Formula, Symmetry, System, Method, Result
Ta3WN4, P-6m2, -, G₀W₀@r2SCAN, lifetime of electrons at 2 eV by G0W0 6.7 fs; inelastic mean free path of electrons at 2 eV by G0W0 2.7 nm; inelastic mean free path of electrons at 5 eV by G0W0 0.7 nm; lifetime of holes at 2 eV by G0W0 16.9 fs; inelastic mean free path of holes at 2 eV by G0W0 5.9 nm
BeS2, P-421m, (001) surface, r²SCAN, ionization energy 6.63 eV
SnBi2Sb2, P3m1, "wavelength: 633, thickness: 10", "r2SCAN+rVV10, from the optical spectrum", plasma energy of the free electrons 3.19 eV
BeAl3, Pm-3m, (111) surface, GGA-PBEsol, surface energy 1.02 J/m²
Be2SnP2Se, "I-4m2, no. 119", -, r²SCAN, calculated least direct gap 1.99 eV
CdZn(CN2)2, P-4m2, -, r2SCAN+rVV10, magnetic moment 0.00 μB per atom
Li2Ca6Sc4O11, "R-3m, no. 166", "wavelength: 555, thickness: 200", GGA-PBEsol, least plasma energy over polarisations 0.05 eV; ratio of the second-greatest to the greatest of the three principal plasma energies 1; width of the clear window above the lowest plasmon 0.00 eV; reflectance at 555 nm 7 %; plasmonic quality −ε1/ε2 at 555 nm 0.00; lightness L* 35
Cu3PSe2S2, "Pmn21, no. 31", -, "HSE06 with spin-orbit coupling where it matters, over all directions", electron effective mass 0.69 electron masses
BaLa4Si3O13, "P63, no. 173", (10-10)-oriented surface, r²SCAN, surface energy 1.24 J/m²
CuBO2, "I-4m2, no. 119", temperature: 300, Boltzmann equation in r2SCAN, "mean lattice thermal conductivity at 300 K by the Boltzmann equation in r2SCAN 99.29 W/(m K); lattice thermal conductivity in r2SCAN at 300 K in the worst direction 59.5 W/(m K); ratio of the best direction's lattice thermal conductivity to the worst's at 300 K by the Boltzmann equation in r2SCAN 2.00; mean width of the phonons, as a share of their frequency, at 300 K by the Boltzmann equation in r2SCAN 0.65 %; share of the lattice thermal conductivity that is tunnelling between modes at 300 K by the Boltzmann equation in r2SCAN 0.31 %"
ZrNi2Be3, P6/mmm, -, r2SCAN+rVV10, shear modulus 89 GPa; Young's modulus 226 GPa
CuAl4, "P4/nmm, no. 129", -, "r2SCAN, from the optical spectrum", plasma energy of the free electrons 6.51 eV
CdIn6As4Se4, "F-43m, no. 216", -, r2SCAN+rVV10, volume 29.1 Å³ per atom
Na3PdC2, "R-3m, no. 166", -, r²SCAN, width of the clear window above the lowest plasmon 0.40 eV; width of the hyperbolic range of photon energy 0.13 eV; chroma C* 22; lightness L* 54; redness a* -5; yellowness b* -22
K5(O2)Br3, "P4/mmm, no. 123", -, r2SCAN+rVV10, shear modulus 11 GPa; Young's modulus 28 GPa
barium disilicide (BaSi2), "I41/amd, no. 141", -, r2SCAN+rVV10, magnetic moment 0.00 μB per atom
IrGaSi6, R-3m, -, r²SCAN, formation energy -0.15 eV per atom
LiTiIrSi, "F-43m, no. 216", temperature: 300, "Boltzmann equation in PET-OMat, on a structure that the potential relaxed and DFT didn't", "mean lattice thermal conductivity at 300 K by the Boltzmann equation in a learned potential 20.14 W/(m K); lattice thermal conductivity in its best direction at 300 K by the Boltzmann equation in a learned potential 20.14 W/(m K); lattice thermal conductivity in its worst direction at 300 K by the Boltzmann equation in a learned potential 20.14 W/(m K); ratio of the best direction's lattice thermal conductivity to the worst's at 300 K by the Boltzmann equation in a learned potential 1.00; mean lattice thermal conductivity with one isotope of each element at 300 K by the Boltzmann equation in a learned potential 21.11 W/(m K); mean width of the phonons, as a share of their frequency, at 300 K by the Boltzmann equation in a learned potential 0.50 %"
Ca3SnTe4, "Pm-3m, no. 221", -, r²SCAN, magnetic moment 0.00 μB per atom
trifluorosulfonium tetrafluoroborate ((SF3)(BF4)), "P21/m, no. 11", -, the Bethe-Salpeter equation for an X-ray absorption spectrum (on r2SCAN's bands), cross-section at the first peak of the S K edge by the Bethe-Salpeter equation 1.48 Mb
Sn2Ge2SeS3, "Pm, no. 6", (100)-oriented surface, r2SCAN+rVV10, surface energy 0.35 J/m²
alpha-lanthanum disulfide, "P21/c, no. 14", (100)-oriented surface, r2SCAN+rVV10, ionization energy 5.69 eV
Mg3Pt2H2, "I4/mmm, no. 139", -, r²SCAN, density 8.36 g/cm³; cohesive energy 3.55 eV/atom; states at Fermi level 0.209 per eV per atom
K2ZnMo2O8, "P-4, no. 81", gap: G0W0, the Bethe-Salpeter equation (on r2SCAN's bands), binding energy of the lowest singlet exciton by the Bethe-Salpeter equation 2.463 eV; height of the first bright exciton above the lowest singlet 504 meV; separation of the lowest singlet from the first that isn't dark 0.000 meV; total oscillator strength of the first bright exciton 0.25 per nm³; best-polarised oscillator strength of the first bright exciton 0.7 per nm³; height of the lowest singlet exciton above the lowest triplet 451.4 meV